r2SCAN molecular dynamics predicts that the recoil ejection of SiO from the surface of H-terminated Si₀.₅Ge₀.₅(100)-(2×1), one H per dimer atom, with added O at 3.3 nm⁻² (kick along the outward normal to the group SiO as a whole with ligands that it shared with its neighbours, which has 3 Si-Ge and 1 O-Si bonds to the surface and whose Si lies 3.54 Å below the highest atom, 1.22 nm² cell at 0 K, one trajectory after a recoil of 14.81 eV) has a Δz of SiO at 69.55 fs of 3.56 Å, a Δz of SiO at 80.13 fs of 4.00 Å, a Δz of SiO at 92.13 fs of 4.51 Å, a Δz of SiO at 104.11 fs of 5.03 Å, a Δz of SiO at 115.8 fs of 5.51 Å and a Δz of SiO at 127.72 fs of 6.01 Å.